Computed values

Calculations on gaseous S(O)H⁻ (singlet, anion of: hydridooxosulfur) with ωB97X-D3(BJ) yield a harmonic wavenumber (mode 1 of 3 in ascending order) of 890 cm-1, a harmonic wavenumber (mode 2 of 3 in ascending order) of 1020 cm-1 and a harmonic wavenumber (mode 3 of 3 in ascending order) of 2408 cm-1.

With r2SCAN+rVV10, we obtain for the band of the O-H stretch of OH bonded to three Al (7 modes per cell) on hydroxylated alpha-Al2O3 (0001) carrying 5.1 × 10¹⁴ terminal and 5.1 × 10¹⁴ bridging OH per cm² (cell area 1.4 nm²) (remark: such values missed their lab check in r2SCAN+rVV10) a harmonic wavenumber (intensity-weighted mean) of 3625 cm-1, an anharmonic wavenumber (Morse estimate) of 3430 cm-1 and a harmonic wavenumber with D in place of H of 2638 cm-1.

Calculations on the band of the O-H stretch of hydrogen-bonded OH bonded to Si (one mode per cell) at the reacting site after the step O-H* + O-SiH3* → (O)2SiH2* + H2 (earlier: SiH3(NiPr2) binds at O-H and loses NiPr2 as HNiPr2) on a-SiO2 (4.1 OH/nm²) (cell area 1.5 nm²) with r2SCAN+rVV10 (remark: such values missed their lab check in r2SCAN+rVV10; one small patch, and a learned potential made the glass; the product may have lower forms) yield a harmonic wavenumber of 3716 cm-1 and a harmonic wavenumber with D in place of H of 2706 cm-1.

With PBEsol at r2SCAN's lattice, we obtain for interstitial H paired with P incorporated on the C sublattice in 4H-SiC (4H polytype, charge 0, Cs symmetry, local vibrational mode: the highest of 3, mainly a stretch of Si-H) a harmonic wavenumber of 1928 cm-1.

With DFT (r2SCAN), we obtain for Zn incorporated on the Ga sublattice paired with B incorporated on the Ga sublattice in GaN (charge -1, C1 symmetry, local vibrational mode: the 8th highest of 8, in a phonon gap) (remark: its lab check passed, but had no case like this) a harmonic wavenumber of 431 cm-1, a harmonic wavenumber (¹⁰B in place of ¹¹B at the defect's B) of 435 cm-1 and a harmonic wavenumber (¹⁵N in place of ¹⁴N at an N 1.60 Å from the defect's B) of 425 cm-1.

Calculations on interstitial C in AlN (charge +2, C3v symmetry, local vibrational mode: the only one, mainly a stretch of N-C) with HSE06 at r2SCAN's lattice yield a harmonic wavenumber of 2120 cm-1.

Calculations on the band of the bend of CH bonded to two C and Hf (mixed with the rock of CH3 bonded to N; the 2nd highest in wavenumber of 6 such; one mode per cell) at the reacting site after the step Si-H* + HfCp(NMe2)3 → Si-Hf(C5H5)(NMe2)2* + HNMe2 on Si(100)-(2×1), with one H on each dimer atom (1.2 nm² cell) with DFT (PBEsol) (remark: the product may have lower forms) yield a harmonic wavenumber of 1223 cm-1.

With ωB97X-D3(BJ), we obtain for gaseous IrO(OH) (name: hydroxooxoiridium) a harmonic wavenumber (mode 1 of 6 in ascending order) of 53 cm-1, a harmonic wavenumber (mode 2 of 6 in ascending order) of 477 cm-1, a harmonic wavenumber (mode 3 of 6 in ascending order) of 494 cm-1, a harmonic wavenumber (mode 4 of 6 in ascending order) of 835 cm-1, a harmonic wavenumber (mode 5 of 6 in ascending order) of 1127 cm-1 and a harmonic wavenumber (mode 6 of 6 in ascending order) of 3957 cm-1.